r2SCAN run on Si diffusion along the Σ5 (001) twist grain boundary in bcc Mo (remark: this method missed its lab check) finished: segregation energy, E_seg, with respect to the most stable bulk site in Mo (negative for attraction) = -0.97 eV